Calculated properties

DFT (PBEsol) run on ordered Sn₀.₇₅Si₀.₂₅O₂ (space group #115), at 2.5 GPa finished: atomic volume = 12 Å³/atom
PET-MAD-S 1.6 (machine-learned potential) run on Ta₂ZrAsP₂ (space group #38) finished: atomic volume = 17 Å³/atom
HSE06 hybrid DFT run on KAg₂PSe₄ (space group #121) finished: atomic volume = 27 Å³/atom
r2SCAN meta-GGA run on VIrRhZn (space group Imm2) finished: atomic volume = 13 Å³/atom